| Crystal | Case | Theory | Remark | Result |
|---|---|---|---|---|
| interstitial H atom near the interface of a SiO2 layer on Si(110) | 0.2 Å into the Si from interface 1, bonded to 1 Si at charge +1, bonded to 1 Si at charge -1, Fermi level at the VBM of Si, against H2 molecules | HISS | one site in one model; not checked against measurements | formation energy (q = +1) 0.02 eV; formation energy (q = 0) 1.64 eV |
| am-InGaZnO4 | H atom (neighbours Zn at 1.78 Å (which has 4 O); nearest O at 2.42 and 2.59 Å) with the most spin in its sphere at interstitial H (charge 0; as H on metal; nearest metals Zn at 1.8 Å, Zn at 2.7 Å, Ga at 3.0 Å, Ga at 3.3 Å and Ga at 3.3 Å) | LAK on r2SCAN geometries | a learned potential made the glass; this form is never the stable one in HSE06 | one-third of the trace of the ¹H hyperfine tensor 1104 MHz; weakest principal hyperfine coupling to the hydrogen-1 nucleus 1102 MHz; ¹H HFCC (intermediate-magnitude principal component) 1104 MHz; principal value of A(¹H) with the largest magnitude 1106 MHz |